Simulation summary

SrPtIn (010) surface [Pnma, orthorhombic], 9.1-Å-thick slab by DFT (PBEsol) → work function 3.25 eV
Sc6O5 [C2/m, monoclinic], neutral V_{O} (site 3 of 3), 33-site supercell by HSE06 hybrid DFT → density of states within about 0.4 eV of the Fermi level 0.379 states/eV per atom
Ag2SiTe3 [P21/c], neutral Si interstitial, 24-atom cell by DFT (PBEsol) → largest shift of a host atom 2.284 Å
Mg6Pt5Ag [P2/m], (001) surface, 13.7 Å film by r2SCAN meta-GGA → surface energy 1.28 J/m²